Computed values

RPBE//rev-vdW-DF2 predicts that the reaction Ir(cod)(Cp)* → Ir(cyclo[CCHCHCHCH])(cod)* + H* on Ir(111) precovered with 1.2 (Cp) per nm² (1.61 nm² cell, cod: 1,5-cyclooctadiene) (remark: the reactant is unbound in this method, so this means little) has a reaction barrier measured from the adsorbed reactant of 0.52 eV. r2SCAN+rVV10//rev-vdW-DF2 gives the step CH3OH* → CH3O* + H* on hfac-precovered Rh(211) (1.7 hfac/nm²) (1.78 nm² cell, hfac: hexafluoroacetylacetonate) (remark: the same calculation in rev-vdW-DF2 missed its lab check on clean surfaces' barriers; the layer has a lower arrangement that the search missed; the search may have missed a lower arrangement of the layer; the slab's lower magnetic state isn't used) a reaction barrier measured from the adsorbed reactant of 1.11 eV and an activation energy of the reverse reaction from the separately adsorbed products of 1.26 eV. RPBE//rev-vdW-DF2 gives the reaction Ni(dmap)2* → Ni(dmap)* + dmap* on Al/Ni-terminated NiAl(110) precovered with 7.3 CH3 per nm² (1.64 nm² cell, dmap: 1-dimethylamino-2-propoxide) (remark: only an estimate, as no saddle converged; DFT didn't follow the whole path; the reactant is unbound in this method, so this means little) a reaction barrier measured from the adsorbed reactant of 2.98 eV. optB88-vdW//rev-vdW-DF2 gives the reaction CH3CH2I* → CH3CHI* + H* on Mo(110) precovered with 2.3 (EtCp) per nm² (1.75 nm² cell) (remark: the same calculation in rev-vdW-DF2 missed its lab check on clean surfaces' barriers; a reactant or product has no intact minimum; further bonds break past the saddle) a reaction barrier measured from the adsorbed reactant of 1.18 eV.